Computed values

Phosphorus incorporated on the silicon sublattice (PSi) in beta-Si₃N₄ (charge 0, spin 1/2, about C1 symmetry, nucleus: Si with 4 N at 1.73 to 1.79 Å, 2.59 Å from the atom with the most spin) was studied in r2SCAN on HSE06 geometries (remark: this charge is never the stable one; the isotropic part lacks core polarization), where its isotropic ²⁹Si hyperfine coupling a equals -2.55 MHz and its axial ²⁹Si hyperfine coupling b (A∥ = a + 2b) equals -8.69 MHz.